First-principles data

When Nb₃Mo₂CrC₆ (#12) is calculated with PBEsol, the volume is 10.6 Å³ per atom.